## adsorbate-free W (110) facet, surface W atom (bonded to H and 10 W, and to C of the adsorbate; level with the adsorbate-free surface's top heavy atom) beside reacted SiMe3(NHSiMe3) (split into C5H16NSi2 (on W) and CH3 (on W)), adsorbed at an areal density of 0.88/nm²
r2SCAN ΔSCF on r2SCAN+rVV10 geometries results
remark: its lab check passed, but had no case like this; other products may be lower
W 4f7/2 core-electron binding energy (CEBE) from E_F on a scale anchored to one measured line: 31.21 eV
tungsten 4f7/2 core-electron binding energy shift (ΔCEBE) from the same level in the substrate: -0.18 eV
W 4f7/2 BE shift from the substrate line (initial-state part only): -0.06 eV
screening component of the substrate-referenced tungsten 4f7/2 binding-energy shift: -0.12 eV